Computed values

- ReTl2Cl2Br4(110) in C2/m, t_film = 11.5 Å: SCAN+rVV10 (remark: not the ground state) net moment 0.33 μB/atom
- Rh2Co3 in R-3m, (10-11) surface, 11.2 Å film: PBEsol net moment 1.25 μB/atom
- Ni3Rh3IrW in P-4m2: PBEsol net moment 0.14 μB/atom
- MnSbTe in P21/c, (001) surface, 5.9 Å film: PBEsol net moment 0.82 μB/atom